Computed values

formula	case	functional	remark	d(Si–Br) of the reacting pair at the TS [Å]	d(Ti–O) of the reacting pair at the TS [Å]	d(Si–O) of the reacting pair at the TS [Å]	d(Ti–Br) of the reacting pair at the TS [Å]
methylated a-SiO$_{2}$ representing SiOCH, with surface densities of 2.8 nm⁻² for Si-CH$_{3}$ and 1.4 nm⁻² for OH	reaction O-[C3H9Si]* + TiBr4 → O-TiBr3* + [C3H9Si]Br at a full inhibitor layer of (dimethylamino)trimethylsilane (bound by SiMe3(NMe2) + H* → SiC3H9* + C2H7N; 0.7 per nm²), simulation cell cross-section 1.45 nm²	r²SCAN+rVV10	one patch of a glass that a learned potential made; the slab may have a lower form	2.75	2.01	2.14	2.56